DFT results

| Formula | System | Functional | Remark | Result |
|---|---|---|---|---|
| reaction MoO2(acac)2(g) + 6 SiH4(g) → Mo(s) + 2 CH2CCHCCH(g) + 6 SiO(g) + 15 H2(g) | acac: acetylacetonate | ωB97M(2) with measured sublimation enthalpies | the same calculation in ωB97M-V missed its lab check | reaction enthalpy at 298 K 14.75 eV |
| 4H-SiC(0001) surface with each topmost Si atom terminated by one H atom | etch step (*C)3Si• + CHF3(g) → (*C)3SiF + CHF2(g) (the dangling bond taking F from CHF3), supercell cross-section 0.98 nm² | r2SCAN+rVV10 | on the hexagonally stacked one of this polytype's two terraces | length of the newly formed Si–F bond in the product 1.61 Å |